Calculated properties

We ran transition-state theory on HSE06-D3(BJ)//r2SCAN+rVV10 on tetraisopropoxohafnium adsorbed on a full inhibitor layer of acetylacetone (enol) (bound by Hacac + NH2* → C5H7O2* + NH3; 3.4 per nm²), less one molecule per cell, on amorphous Si₃N₄ surface with 4.3 NH₂ nm⁻² and 4.3 NH nm⁻² (cell footprint 1.16 nm²) (remark: not checked against measurements; crowded by its periodic images; one patch of a glass that a learned potential made; the slab has a lower form; with estimated vibrations) and found that its Arrhenius activation energy of molecular desorption (250 °C) is 1.23 eV, its log10 of the rate constant of molecular desorption in s⁻¹ (150 °C) is 8.5 and its log10 of the rate constant of molecular desorption in s⁻¹ (250 °C) is 11.3. When Ru(c-CH₂CHCHCHCHCH)(C₆H₆)* → Ru(C₆H₆)* + c-CH₂CHCHCHCHCH* on Ru(10-15) is calculated with harmonic transition-state theory on rev-vdW-DF2 (remark: this method missed its lab check on barriers), the log10 of the forward rate constant in s⁻¹ (200 °C) is 7.7, the log10 of the forward rate constant in s⁻¹ (300 °C) is 8.7, the log10 of the forward rate constant in s⁻¹ (400 °C) is 9.4 and the log10 of the backward rate constant in s⁻¹ (300 °C, per site at unit coverages) is 4.0. We ran HSE06 on r2SCAN geometries on an O atom (bonded to 1 In, 1 Ga and 2 Zn; 3.64 Å from the defect) at an O vacancy holding two H (charge 0; as two H on metals; the missing O was bonded to 2 In, 1 Ga and 1 Zn; nearest metals Zn at 2.0 Å, Ga at 2.4 Å, In at 2.5 Å, In at 2.5 Å and Ga at 3.3 Å) in low-density a-InGaZnO₄ (ρ = 4.75 g/cm³) (remark: such values missed their lab check; a learned potential made the glass) and found that its quadrupole coupling C_Q of ¹⁷O is -3.01 MHz. When Ni2Zn11 in I-43m is calculated with optB88-vdW//rev-vdW-DF2 (remark: not checked against measurements), the harmonic enthalpy of formation at 298 K is -0.139 eV/atom. We ran rev-vdW-DF2 on an ordered monolayer of the phosphonic acid C11H23O3P (R-PO(OH)2 → RPO3H* + ½ H2, R = undec-10-enyl) on pristine (110) facet of Mo (coverage 4.77 molecules nm⁻², 1 per surface cell) and found that its number of gauche bonds in the tails is 0 per cell, its mean number of bonds to the surface is 3 per molecule and its mean bond length from the molecule's O to the surface's Mo is 2.27 Å. When atomic I adsorbed on Hf/N-terminated HfN(100) is calculated with r2SCAN+rVV10//rev-vdW-DF2 (remark: the same calculation in rev-vdW-DF2 missed its lab check; the program warned about an electronic state), the adsorption energy (negative if bound) is -4.06 eV and the formation energy (against HI(g) and H2(g)) is -2.96 eV. We ran r2SCAN on a Ru substitutional on Ga (RuGa) in ordered Ga₀.₁₂₅Al₀.₈₇₅N in Cm, No. 8 (chemically ordered alloy) (remark: this charge state isn't settled) and found that its distance from the Ru atom to its nearest neighbour, N (charge -1) is 2.08 Å and its displacement of the Ru atom from the lattice site (charge -1) is 0.21 Å. When a self-supporting film (orientation (111), thickness 1.89 nm) of scandium trialuminide in Pm-3m, No. 221 (slab of 8 atomic layers, ordered O adlayer (3.5 atoms/nm²) on the top surface, 300 K, transport along [1-21]) is calculated with RPBE on rescaled r2SCAN geometries (remark: not checked against measurements), the ballistic conductance per width is 8.31 G₀/nm, the ballistic conductance per cross-sectional area is 0.337 ×10¹⁵ S/m², the ratio to the bulk's ballistic conductance per area is 0.606, the ratio to the bulk's conductivity (at the same constant relaxation time) is 0.338 and the ratio to the clean film's ballistic conductance (along the same crystal direction) is 0.905. When the electron-attachment-induced cleavage of vapor-phase RuOBr₄ into neutral RuBr₄ and the atomic oxygen anion is calculated with ωB97M-V//ωB97X-D3(BJ) (remark: not checked against measurements; unsure, as CCSD(T) disagrees), the thermochemical threshold energy at 0 K is 1.54 eV. We ran r2SCAN on the γ-line for a rigid shift of 1/3[2-1-10] on the (01-11) plane of molybdenum phosphide in P-6m2, No. 187 (remark: not checked against measurements) and found that its unstable stacking fault energy (relaxed only along the normal) is 2086 mJ/m², its fraction of the slip at the energy's maximum (relaxed only along the normal) is 0.5 and its greatest restoring stress (relaxed only along the normal) is 22.80 GPa. When Ta(NtBu)(NEt2)3 adsorbed on hydroxylated bixbyite Y2O3(111), with 3.1 bridging OH per nm² (molecular adsorption, coverage 0.52 nm⁻²) is calculated with r2SCAN+rVV10, the deformation energy of the surface is 0.04 eV, the deformation energy of the adsorbate is 0.09 eV, the interaction energy of the deformed adsorbate and surface is -1.61 eV and the nonlocal dispersion term of the adsorption energy is -0.92 eV. We ran scalar-relativistic LDA on a free pair of neutral yttrium and indium atoms (spin-polarized (unrestricted), lowest state found) (remark: unlike r2SCAN's) and found that its net number of unpaired spins (1.4 Å apart) is 0.00.